First-principles data

* Y6PO12 in R-3: DFT (r2SCAN) calculated bandgap energy 0.0 eV
* tetragonal ZrZnIn2 in P4/mmm, tetragonal: DFT (LDA) calculated bandgap energy 0.0 eV